When CuAl2-type In2Cu is calculated with PET-OMAD-S (machine-learned potential) (remark: without LO-TO splitting), the highest optical phonon frequency at Γ is 166 cm-1.
We ran HSE06+D3(BJ) on TiSnTaS6 (P3m1) and found that its near-Fermi-level density of states (DOS, window half-width ≈ 0.2 eV) is 0.228 states/eV per atom.
We ran r2SCAN+rVV10 on LiHSe (lithium hydroselenide) (No. 38) and found that its formation energy per atom is -0.63 eV/atom.
We ran r2SCAN on RbNaLiSb (No. 160) and found that its theoretical E_gap is 0.50 eV.